Calculated properties

* GdAl in Pbcm, (031) face: DFT (r2SCAN) surface energy per unit area 1.21 J/m^2
* ordered CdTe0.75Se0.25 in Pmn21, (110) face: DFT (r2SCAN) E_vac − E_VBM 5.72 eV
* GdIn11Ge6Te35Se in P1: hybrid DFT (HSE06) calculated lowest direct bandgap 1.38 eV
* HoScOs4 in P63mc, (10-11) face: DFT (r2SCAN) surface energy per unit area 2.48 J/m^2
* Sc2Os in I4/mmm, compare: mixture: PBEsol against the same mixture relaxed again PBEsol energy relative to the mixture of competing phases -11 meV/atom
* B2O3 in Pbcn, (010) face: DFT (r2SCAN) surface energy per unit area 0.63 J/m^2; vs lab value: B2O3 (phase not stated): mean surface energy 0.096 J/m² (solid)
* Ti3N2 in Fddd: DFT (r2SCAN) shear modulus μ 108 GPa, Young's modulus 278 GPa
* monazite-type LaAsO4 in P21/c: DFT (r2SCAN) cell volume per atom 13.9 Å3/atom
* MgNiGa5 in P4/mmm: DFT (r2SCAN) net spin moment 0.00 μB per atom
* Mg6Ti9N16 in P2/m: DFT (r2SCAN) cell volume per atom 10.1 Å3/atom
* ZnSn2Se5 in P-1: the study of doping limits (r²SCAN+rVV10, against HSE06's band edges) E_F − E_V at the p-type doping limit 0.42 eV, n-type pinning energy below the CBM -0.24 eV
* PbY8In7O24 in P-1, (1-11) face: DFT (r2SCAN) surface energy per unit area 1.23 J/m^2